Q: What does PET-OMat-S (machine-learned potential) give for the V_{Ga}⁰ defect in orthorhombic Ta4Ga2N (No. 55) (28-atom supercell, elemental reference states)?
A: The E_f is 2.9 eV.

Task: estimate the PET-OMAD-S (machine-learned potential) result for the V_{Si}⁰ defect (8-fold site) in trigonal Sr3Si5 (No. 157) (48-atom supercell, Si-rich conditions).
Answer: E_f 0.7 eV

Task: estimate the PET-OMat-S (machine-learned potential) result for the In_{Pd}⁰ defect (next to 6 In and 3 U) in trigonal UPdIn (No. 157) (27-atom supercell, elemental reference states).
Answer: E_f 1.8 eV

Q: What does OFR2 give for the Ir_{i}⁰ defect in trigonal Ir2Al3 (No. 164) (45-atom supercell, Al-rich conditions) (remark: doubtful: it includes the strain energy of another functional's geometry)?
A: The E_f is -0.1 eV.